First-principles data

zero-bias MIM junction of FE Hf0.5Zr0.5O2(001) (Pca2_1) with Mo(110) on both sides, 8 cation planes thick, ordered alloy, bcc Mo strained to fit the film, abrupt single-domain model, polarization counted from cubic fluorite, with Mg in place of all the outermost cations and 1 O removed for each outermost cation at its top interface, polarized away from the top interface by PBEsol with a finer k-mesh on r²SCAN+rVV10 geometries (remark: the same calculation in HSE06 missed its lab check; the film became distorted at an interface) => n-type Schottky barrier with polarisation pointing away from the interface 2.22 eV, n-type Schottky barrier with polarisation pointing towards the interface 1.16 eV, φ_Bp at the interface where P points from the electrode into the film 1.83 eV, hole Schottky barrier height with polarization pointing toward the interface 2.89 eV